- GdYAg2Se4 in Cmm2: r2SCAN electron mass (along c) 0.37 m_e, electron mass (along a) 0.44 m_e, electron mass (along b) 0.45 m_e
- C9H9ClO in Fdd2, no. 43: r2SCAN+rVV10 electron mass (along c) 2.1 m_e, electron mass (along a) 6.8 m_e
- B3H4Na3O8 in Cc, no. 9: r2SCAN electron mass (along c) 0.49 m_e, electron mass (along b) 0.59 m_e, electron mass (normal to the bc plane) 0.60 m_e
- BrLuO3Ti in C2/m, no. 12: r2SCAN electron mass (along b) 2.5 m_e, electron mass (at 7° from a) 40 m_e
- CrNO5Ta2 in P21, no. 4: r2SCAN+U electron mass (along b) 0.78 m_e, electron mass (along a) 0.78 m_e, electron mass (along c) 1.1 m_e
- LuAP in P63/mmc, no. 194: r2SCAN electron mass (in the ab plane) 0.36 m_e, electron mass (along c) 0.48 m_e
- Cs4Pm3S8Tm in R-3m, no. 166: r2SCAN+rVV10 electron mass (in the ab plane) 0.49 m_e, electron mass (along c) 0.62 m_e
- α′-calcium borohydride: r2SCAN electron mass (in the ab plane) 0.74 m_e, electron mass (along c) 1.7 m_e
- F6LiPbY in P-31c, no. 163: r2SCAN electron mass (in the ab plane) 1.1 m_e, electron mass (along c) 1.1 m_e
- CsErSe2 in R-3m, no. 166: r2SCAN+rVV10 electron mass (in the ab plane) 0.41 m_e, electron mass (along c) 0.54 m_e
- CaO4TlV in P21/m, no. 11: r2SCAN+rVV10 electron mass (at 15° from a) 3.5 m_e, electron mass (along b) 3.6 m_e, electron mass (at 15° from the normal to the ab plane) 7.7 m_e
- K2SnSe3 in P-1: r2SCAN+rVV10 electron mass (at 10° from [01−1]) 0.37 m_e, electron mass (at 13° from [1−1−1]) 0.48 m_e, electron mass (at 15° from a) 0.63 m_e
- nickel gallate in P4122, no. 91: r2SCAN+U electron mass (in the ab plane) 0.29 m_e, electron mass (along c) 0.29 m_e
- PbFCl-type praseodymium oxychloride: r2SCAN electron mass (in the ab plane) 0.46 m_e, electron mass (along c) 0.71 m_e
- As6Ba2O11 in P1, no. 1: r2SCAN electron mass (at 17° from [1−10]) 1.7 m_e, electron mass (at 15° from a) 7.3 m_e
- AsGe2LiO6 in C2/c, no. 15: r2SCAN electron mass (at 10° from c) 0.66 m_e, electron mass (along b) 0.82 m_e, electron mass (at 10° from the normal to the bc plane) 9.2 m_e
- Cs2GeO13P4 in P-1, no. 2: r2SCAN electron mass (at 13° from a) 0.63 m_e, electron mass (at 20° from the normal to the ac plane) 0.82 m_e, electron mass (at 13° from the normal to the ab plane) 1.2 m_e
- Cs2F6GaNa in R-3m, no. 166: r2SCAN electron mass (in the ab plane) 0.51 m_e, electron mass (along c) 0.50 m_e
- Ca3IK3O8 in R-3m, no. 166: r2SCAN electron mass (in the ab plane) 0.54 m_e, electron mass (along c) 0.64 m_e
- K3Zn2PdF9 in P-3m1: r2SCAN electron mass (in the ab plane) 2.5 m_e, electron mass (along c) 4.4 m_e
- NiO9Os2Sr3 in P-3m1, no. 164: r2SCAN+U electron mass (in the ab plane) 7.0 m_e
- Fr2GaNaP2 in Ibam, no. 72: r2SCAN+rVV10 electron mass (along c) 0.20 m_e, electron mass (along a) 0.24 m_e, electron mass (along b) 0.33 m_e
- C6H16Br2GeP2 in C2/c, no. 15: r2SCAN+rVV10 electron mass (at 22° from the normal to the bc plane) 0.99 m_e, electron mass (at 8° from [10−1]) 1.2 m_e, electron mass (along b) 1.6 m_e
- C7H11N3O3 in P-1, no. 2: r2SCAN+rVV10 electron mass (at 5° from the normal to the ac plane) 2.0 m_e, electron mass (at 4° from the normal to the ab plane) 11 m_e, electron mass (at 5° from a) 13 m_e